triclinic Al3GaS2Te4 (P1) was studied in DFT-HSE06 (remark: doubtful: it includes the strain energy of another functional's geometry), where its energy of mixing from Ga2STe2 and Al2STe2 in the Imm2 structure equals 1.068 meV/atom.